Simulation summary

| formula | space group | case | functional | result |
|---|---|---|---|---|
| Mo3NbHf | R3m | - | r²SCAN | electron-phonon resistivity at 300 K 11.5 μΩ-cm |
| AlNi2Ge | P4/mmm | - | HISS | calculated bandgap 0.00 eV |
| PtSnZrS6 | P3m1 | strained +0.75% in shear between [1-100] and [0001] | DD-r2SCANH | calculated lowest direct band-gap energy E_dir 2.057 eV |
| AgHg2InSeS3 | Cm | - | GGA-PBEsol | volume 25.4 Å³/atom |